Computed values

Compound & Space group & Functional & Result \\
\hline
MgNi2Sn & Fm-3m & r²SCAN & ρph(300 K) along the best-conducting direction (r2SCAN) 8.74 μΩ-cm; resistivity anisotropy ρ_max/ρ_min (r2SCAN) 1; phonon contribution to the electrical resistivity at 77 K (Ziman formula) 1.62 μΩ-cm; r2SCAN phonon-limited TCR at 300 K 0.35 % per K; Drude relaxation time at 300 K (r2SCAN) 13.1 fs; r2SCAN plasma frequency 6.54 eV \\
NOBrF6 & P1 & r2SCAN+D4 & ρ_calc 2.79 g/cm³ \\
ZnC5 & P-3m1 & r2SCAN+rVV10 & E_f 0.03 eV per atom \\
Zn(OH)Cl & Pmn21 & r²SCAN & cell volume per atom 13.0 Å3/atom \\